Simulation summary

Ca6VO8 (space group Fm-3m); PBEsol (remark: doubtful: the average over energy may be far from the value at the Fermi level itself, and can even change the other way); electronic DOS in a window of about ±0.4 eV centered on the Fermi energy: 0.270 states/eV per atom
orthorhombic perovskite VYbO₃; r2SCAN (remark: 4f moments left out); electronic DOS in a window of about ±0.4 eV centered on the Fermi energy: 0.326 states/eV per atom; spin polarisation near the Fermi level: 97.95 %; maximum atom-resolved spin moment: 1.041 μ_B [lab value: ordered moment = 1.2 μB (distorted perovskite, for V, 4.2 K, neutron diffraction)]
Ta2ReS5Se (space group Cm), neutral S-on-Se antisite, 36-atom cell; optB88-vdW; electronic DOS in a window of about ±0.4 eV centered on the Fermi energy: 0.407 states/eV per atom
CuPtNb (space group P6̄m2, #187), neutral Va_Nb, calculated in a cell of 36 atoms; HSE06; electronic DOS in a window of about ±0.4 eV centered on the Fermi energy: 0.516 states/eV per atom
Cr₂W (space group Fd3̄m, #227), neutral Cr_W, calculated in a cell of 24 atoms; AM05; electronic DOS in a window of about ±0.4 eV centered on the Fermi energy: 1.286 states/eV per atom; spin polarisation near the Fermi level: 1.41 %; total spin moment per cell: 3.078 μ_B; maximum atom-resolved spin moment: 1.797 μ_B
Fe7Co (space group I4/mmm), Ni substituting for Fe (site 1 of 3), 1 in 28; r2SCAN; electronic DOS in a window of about ±0.4 eV centered on the Fermi energy: 0.516 states/eV per atom; spin polarisation near the Fermi level: -39.92 %; total spin moment per cell: 78.25 μ_B; maximum atom-resolved spin moment: 2.761 μ_B
Bi₂Ni(110) surface (space group Pa3̄, #205), film 9.2 angstroms in thickness; r2SCAN; electronic DOS in a window of about ±0.4 eV centered on the Fermi energy: 0.555 states/eV per atom
Al₃Ga₅N₇P (space group Cm, #8), Mn_Al (site 2 of 3), 1 in every 6 substituted; PBEsol (remark: doubtful: the moment doesn't fit the electron count, so bands are partly filled on this k-mesh); electronic DOS in a window of about ±0.4 eV centered on the Fermi energy: 0.102 states/eV per atom; spin polarisation near the Fermi level: 79.92 %; total spin moment per cell: 4.503 μ_B; maximum atom-resolved spin moment: 3.618 μ_B
InCuNi₄ (space group F4̄3m, #216), neutral Hᵢ, calculated in a cell of 24 atoms; BLYP (remark: not the ground state; doubtful); electronic DOS in a window of about ±0.4 eV centered on the Fermi energy: 0.932 states/eV per atom
VMgF₆ (space group R3̄, #148), S_F, 1 in every 24 substituted; SOGGA (remark: doubtful: the cells may differ in a second way, such as a distortion that only some of them made, so their differences needn't come from the stated change); electronic DOS in a window of about ±0.4 eV centered on the Fermi energy: 0.411 states/eV per atom
Pd₂Pt₉Ti (space group P4/mmm, #123), neutral Va_Pt (site 1 of 4), calculated in a cell of 24 atoms; PBEsol; electronic DOS in a window of about ±0.4 eV centered on the Fermi energy: 1.096 states/eV per atom
InFe₄Ta (space group F4̄3m, #216), neutral Nᵢ, calculated in a cell of 24 atoms; r2SCAN; electronic DOS in a window of about ±0.4 eV centered on the Fermi energy: 0.611 states/eV per atom; spin polarisation near the Fermi level: -15.70 %; total spin moment per cell: 33.61 μ_B; maximum atom-resolved spin moment: 2.588 μ_B